{"compound": "Li2Mg3As2Se", "space_group": "P4/mmm, #123", "system": "neutral Se vacancy, vs. pure elements, 32 atoms/cell", "method": "PET-MAD-S 1.6 (machine-learned potential)", "energy of formation [eV]": 4.0}
{"compound": "NiAl", "space_group": "P213", "system": "(001) surface, 6.9 Å film", "method": "EAM (force field)", "surface energy per unit area [J m-2]": 1.8}
{"compound": "Cu3Pt", "space_group": "Pm-3m", "system": "Mn substituting for Cu, 1 in 24", "method": "DFT-PBEsol", "D(E) averaged from about 0.4 eV below to about 0.4 eV above EF [states/eV per atom]": 0.378, "degree of spin polarisation around EF [%]": 0.79, "net spin magnetisation per cell [μB]": 4.369, "maximum atom-resolved spin moment [μB]": 3.630}
{"compound": "TiNbN2 (001)", "space_group": "I4_1/amd, #141", "system": "6.4 Å thick", "method": "DFT-PBEsol", "D(E) averaged from about 0.2 eV below to about 0.2 eV above EF [states/eV per atom]": 0.500}
{"compound": "SnSi4C3Ge2", "space_group": "Cm, #8", "method": "GFN1-xTB (tight binding)", "D(E) averaged from about 0.4 eV below to about 0.4 eV above EF [states/eV per atom]": 0.218}
{"compound": "PtSeTe", "space_group": "P3m1, #156", "system": "ultrathin sheet, 2L", "method": "rev-vdW-DF2", "remark": "doubtful", "vacuum work function [eV]": 5.1}
{"compound": "SnGe2N4", "space_group": "P21/m", "method": "DFT (LDA)", "calculated energy band gap [eV]": 1.7}
{"compound": "potassium chromite", "space_group": "C2/m, #12", "method": "DFT-r2SCAN", "lattice parameter along the a axis [angstrom]": 5.253, "b [angstrom]": 3.055, "cell length c [angstrom]": 6.214}
{"compound": "Pb6S5Se", "space_group": "P-3m1", "method": "DFT-PBEsol", "atomic volume [Å³ per atom]": 26}
{"compound": "Sb2SSeTe", "system": "neutral Se vacancy in a sheet, 35-atom supercell", "method": "DFT-PBEsol", "thickness between the outermost atoms [angstrom]": 6.979, "average outward displacement of the defect's nearest neighbors [angstrom]": -0.170, "max. displacement of host atoms [angstrom]": 0.405}
{"compound": "sodium orthovanadate", "space_group": "I-42m, #121", "system": "substitutional Hf on the vanadium site, +2.4% biaxial strain in the (001) plane, 1/4 doping", "method": "DFT-PBEsol", "lattice parameter along the a axis [angstrom]": 5.119, "cell length c [angstrom]": 9.427, "mean dopant-site bond length (CN = 4) [angstrom]": 1.945, "ΔV_atom/V_atom [%]": 2.844}
{"compound": "Hf2Ag", "space_group": "I4/mmm", "method": "DFT-PBE", "D(E) averaged from about 0.4 eV below to about 0.4 eV above EF [states/eV per atom]": 0.492}
{"compound": "IrCoGeSi", "system": "slab cut parallel to the (100) plane, slab thickness of about 14 Å, indexed in the ordered cell, Ge atoms nearest the surface replaced with Ta", "method": "DFT-PBEsol", "vacuum work function [eV]": 4.2}
{"compound": "W2HfMoSe8", "space_group": "P1, #1", "method": "rev-vdW-DF2", "formation energy [eV atom⁻¹]": -0.7}
{"compound": "Si6ON7", "space_group": "Pm, #6", "system": "distant dopant pair", "method": "PET-OMat-S+D3(BJ) (machine-learned potential)", "pair interaction energy E_int (negative values indicate attraction) [eV]": 1.679}
{"compound": "KNaTa2O6", "space_group": "R3, #146", "method": "DFT-r2SCAN", "conduction-band effective mass [m_e]": 3.12}